Calculations on TiN(111) surface with a full O monolayer at bulk-continuation N sites, one in three O present as O-H (cell footprint 0.93 nm²) with r²SCAN+rVV10 yield a work function of 3.53 eV.
With rev-vdW-DF2, we obtain for (CH3)3CN/W(110) (1.14 nm² of surface per periodic cell) (remark: the surface itself rearranges; a forced packing, past saturation) an electron work function at a surface coverage of 4.4 nm⁻² of 3.25 eV and a mean atoms-in-molecules (Bader) net charge per adsorbate at 4.4 per square nanometre of -0.95 e.
Calculations on initially clean Cu(110) after adsorption of 1.4 I atoms per nm² (simulation cell with a 0.72 nm² cross-section parallel to the surface) with RPBE//r²SCAN+rVV10 (remark: r2SCAN+rVV10 missed its lab check on level shifts) yield a work function of 4.24 eV and a work-function difference, modified minus unmodified surface of -0.06 eV.
Calculations on pseudomorphic Rh/θ-TaN(0001) with a clean, Ta-terminated substrate (1 ML) with r²SCAN+rVV10 (remark: the slab's magnetism may be an artefact) yield a work function of 4.10 eV, a nearest-neighbour distance between first-layer atoms and substrate Ta atoms of 2.64 angstrom, a QTAIM (Bader) charge per atom of the first layer of -0.58 e, an abs(m_s) per atom in the topmost layer, Hirshfeld partitioning of 0.00 Bohr magnetons and a surface d-band center vs. E_F, top layer of -1.61 eV.
With rev-vdW-DF2//r²SCAN+rVV10, we obtain for initially bare cubic TaN(100), after replacing 1.3 N per nm² by 3 F each (simulation cell with a 0.77 nm² cross-section parallel to the surface) (remark: r2SCAN+rVV10's magnetism here may be an artefact; the starting surface has a lower form) a work function of 4.75 eV and a work-function difference, modified minus unmodified surface of 1.23 eV.
Calculations on a pseudomorphic Cu overlayer on Ag(111) (3 atomic layers thick) with r²SCAN+rVV10 yield a work function of 4.48 eV, a nearest-neighbour distance between first-layer atoms and substrate Ag atoms of 2.67 angstrom, a QTAIM (Bader) charge per atom of the first layer of 0.05 e, an abs(m_s) per atom in the topmost layer, Hirshfeld partitioning of 0.00 Bohr magnetons and a surface d-band center vs. E_F, top layer of -2.14 eV.
With rev-vdW-DF2, we obtain for single Mg atom on freestanding 1H-phase TaS2 monolayer with two S vacancies on opposite faces at nearest sites (adsorption minimum, periodically repeated 46-atom sheet) a Φ (atom side) of 5.35 eV.
Calculations on a pseudomorphic Co overlayer on Rh(100) (3 atomic layers thick) with r²SCAN+rVV10 yield a work function of 4.15 eV, a nearest-neighbour distance between first-layer atoms and substrate Rh atoms of 2.56 angstrom, a QTAIM (Bader) charge per atom of the first layer of 0.17 e, an abs(m_s) per atom in the topmost layer, Hirshfeld partitioning of 2.01 Bohr magnetons and a surface d-band center vs. E_F, top layer of -1.80 eV.